{"formula": "4H-silicon carbide", "case": "4H polytype", "xc": "r²SCAN", "highest phonon frequency [THz]": 29.2, "direction-averaged slow transverse sound speed [km/s]": 7.40, "direction-averaged fast transverse sound speed [km/s]": 7.89, "direction-averaged longitudinal sound speed [km/s]": 12.6}
{"formula": "GaAs (gallium arsenide)", "xc": "HSE06 (partly with r2SCAN force constants)", "highest phonon frequency [THz]": 8.83, "direction-averaged slow transverse sound speed [km/s]": 2.88, "direction-averaged fast transverse sound speed [km/s]": 3.23, "direction-averaged longitudinal sound speed [km/s]": 5.16}
{"formula": "bixbyite In2O3", "sg": "Ia-3", "xc": "PBEsol (partly with r2SCAN force constants)", "highest phonon frequency [THz]": 18.0, "direction-averaged slow transverse sound speed [km/s]": 2.87, "direction-averaged fast transverse sound speed [km/s]": 2.92, "direction-averaged longitudinal sound speed [km/s]": 5.87}
{"formula": "α-alumina", "xc": "PBEsol (partly with r2SCAN force constants)", "highest phonon frequency [THz]": 26.0, "direction-averaged slow transverse sound speed [km/s]": 6.07, "direction-averaged fast transverse sound speed [km/s]": 6.51, "direction-averaged longitudinal sound speed [km/s]": 10.7}